Simulation summary

Compound & Case & Theory & Remark & Result \\
\hline
β-gallium sesquioxide & calcium substitutional on gallium, charge +1, spin 1, on the Ga site with 6 O at a mean 2.00 Å, about C1 symmetry, nucleus: O with 3 Ga at 1.84 to 1.98 Å, 2.73 Å from the atom with the most spin & HSE06 hybrid DFT & - & p-orbital spin population in the atom's PAW sphere 0.081 electrons \\
amorphous In-Zn oxide (In:Zn = 1:3) & O atom (bonded to 4 Zn; 3.77 Å from the defect) at an O vacancy with one H 3.2 Å away (charge -1; as H on metal; the missing O was bonded to 4 Zn; the metals nearest to the vacant site are Zn at 1.5 Å, Zn at 1.6 Å, Zn at 2.0 Å, Zn at 2.7 Å and Zn at 3.2 Å) & r2SCAN meta-GGA & not checked against measurements; a learned potential made the glass; it may ionize in a larger cell; metals trap two of the electrons, and in HSE06 such forms are almost never as stable as charge +1; without the cell's charged background, about 0.2 eV higher per unit of positive charge; with the core hole its sign may differ & O 1s binding energy shift without final-state effects, relative to the O average in the defect-free film -0.52 eV; ΔEB(O 1s, initial state) with respect to the same site in the defect-free cell -0.21 eV \\
TMCS adsorbed on a bare TaC(100) surface & associative (non-dissociative) adsorption at 0.78 nm⁻² & vdW-DF2 & the same calculation in r2SCAN+rVV10 missed its lab check; at best metastable, as a reacted form is lower in r2SCAN+rVV10 & E_ads (negative for stable adsorption) -0.51 eV \\
2H-aluminium nitride & germanium-germanium pair (Ge(Al)–Ge(Al)), charge +1, spin 1/2, about Cs symmetry, nucleus: Al with 4 N at 1.87 to 1.89 Å, 3.17 Å from the atom with the most spin, mean of 2 alike & r²SCAN on HSE06 geometries & this charge is never the stable one & ²⁷Al nuclear quadrupole coupling constant (NQCC) -2.46 MHz; Voronoi atomic spin population ρ 0.002 electrons \\
low-density non-crystalline InGaZnO4 (mass density 5.53 g/cm³) & Zn atom (bonded to 5 O; 2.53 Å from the defect) at interstitial H (charge +1; as a hydroxyl; nearest metals Ga at 2.3 Å, Zn at 2.4 Å, Zn at 2.5 Å, Zn at 2.5 Å and Ga at 2.9 Å) & r2SCAN meta-GGA & not checked against measurements; a learned potential made the glass; without the cell's charged background, about 0.2 eV higher per unit of positive charge; with the core hole its sign may differ & Zn 1s binding energy shift without final-state effects, relative to the Zn average in the defect-free film -0.09 eV; ΔEB(Zn 1s, initial state) with respect to the same site in the defect-free cell -0.22 eV \\
fully OH-covered Si-face 4H-SiC(0001) surface (one OH on each surface Si) & band of the bend of OH bonded to Si (mixed with the Si-O stretch of OH bonded to Si; the lower in wavenumber of 2 such; one mode per cell) at the reacting site after the step O-H* + SiMe3(NMe2) → O-SiMe3* + HNMe2, 1.0 nm² supercell & r²SCAN+rVV10 & not checked against measurements; an idealized termination; the product may have lower forms & IIR per cell (E ⊥ surface) 15 km/mol \\
an extra Rh atom in amorphous MgSiO3 & charge +3, Fermi level at mid-gap, mean over cells' lowest sites & HSE06 on r²SCAN geometries & not checked against measurements; a learned potential made the glass & solution energy relative to a free Rh atom -0.41 eV \\
a single Ni adatom on Au(100) & - & r²SCAN+rVV10 & - & nearest-neighbour distance to Au at the preferred adsorption site 2.49 Å; zad − z_top(clean) at the lowest-energy site 1.20 Å; net Bader charge at the lowest-energy adsorption site 0.40 e; unsigned Hirshfeld spin moment of the adatom in its ground-state adsorption site 1.04 μB \\